tetragonal Tl$_2$Cd$_2$Cl$_3$I$_3$ in P$\bar{4}$m2 was studied in DFT-PBE, where its enthalpy of formation equals -0.8 eV/atom. Within PET-OMat-S (machine-learned potential), trigonal YAl$_3$Ga$_2$N$_6$ in P3m1 (biaxial ε$_∥$ = -2.4%, (0001) plane) is found to have an average volume per atom of 9 A^3/atom. Within PET-OMAD-S (machine-learned potential), rhombohedral B$_5$AsSb$_4$ in R3m is found to have an enthalpy of formation of 0.3 eV/atom. ScAlSi2O7 in C2 was studied in SevenNet-l3i5 (machine-learned potential) (remark: without LO-TO splitting), where its highest phonon wavenumber at q = 0 (without LO–TO splitting) equals 1061 cm^-1. rhombohedral LaSc$_2$LuO$_6$ in R3 was studied in r2SCAN+D3(BJ)-ATM (remark: without LO-TO splitting), where its highest phonon wavenumber at q = 0 (without LO–TO splitting) equals 672 cm^-1. rhombohedral ScGaAlInO$_6$ in R3 ([0001] axis strained uniaxially by +1.5%) was studied in DFT (LDA), where its elastic strain energy equals 1.710 meV per atom and its uniaxial tensile stress (negative in compression) equals 3.608 GPa. rhombohedral Co$_3$NiGeSi$_3$ in R3 was studied in DFT-PBEsol, where its a-axis length equals 6.273 Å, its c-axis length equals 7.758 Å, its density equals 7.394 g/cm3, its average distance from each atom to its closest neighbor equals 2.316 Å, its shortest Co–neighbor distance in the first coordination shell equals 2.300 Å and its longest center-to-vertex distance in the Co coordination polyhedron equals 2.775 Å. Within DFT (LDA), cubic Li$_2$InSn in Fm$\bar{3}$m (pressurized to 2 GPa) is found to have a G$_{Hill}$ of 25.61 GPa, a polycrystalline Young's modulus (Hill) of 66.43 GPa, an elastic tensor component C$_{11}$ of 68.86 GPa, an elastic tensor component C$_{12}$ of 47.46 GPa, an elastic tensor component C$_{44}$ of 45.30 GPa and a Poisson's ratio ν$_H$ in the Hill approximation of 0.297. Within DFT-PBEsol, K2TaNbS6 in Pmm2 is found to have an average DOS within approximately ±0.2 eV of the Fermi level of 0.136 states/eV per atom. Within DFT-PBE, tetragonal Zn$_2$SeTe in P$\bar{4}$m2 ([110] axis strained uniaxially by +2%) is found to have an average volume per atom of 27 A^3/atom. Within DFT-PBE, rhombohedral Li$_8$HfO$_6$ in R$\bar{3}$ (biaxial ε$_∥$ = +2%, (0001) plane) is found to have an effective mass of electrons of 0.63 m₀. tetragonal WTeMo$_2$O$_{12}$ in P4 (biaxial ε$_∥$ = -2.25%, (100) plane) was studied in DFT-PBEsol (remark: doubtful), where its effective mass of electrons equals 0.22 m₀.